First-principles data

With r²SCAN+rVV10, we obtain for the reaction GeH3C4H9(g) → GeH2C4H9* + H* (dissociative adsorption) at two neighbouring rebonded atoms at a step's foot (bare Si and bare Si) on stepped silicon (001)-(2×1) surface, rebonded SB edge structure, all other surface sites capped by H (4.73 nm² surface cell) (remark: not checked against measurements) an adsorption energy before reaction (negative if bound) of -0.60 eV and a reaction energy (from the separated reactants to the product) of -2.82 eV.
Calculations on the ligand transfer O* + SO2Cl2 → O-SO2Cl* + Cl*, which hands Cl to a top Si atom (originally bonded to 4 O) on amorphous SiO2 with a free OH coverage of 1.4 per nm² (1.45 nm² surface cell) with HSE06-D3(BJ)//r²SCAN+rVV10 (remark: not checked against measurements; one patch of a glass that a learned potential made; the site is in a strained three-membered ring; the surface is metastable, as it has a lower form) yield an adsorption energy before reaction (negative if bound) of -0.71 eV, a reaction energy (from the separated reactants to the product) of -1.67 eV and a reaction energy (from the separated reactants to the product, at the best site found) of -1.83 eV.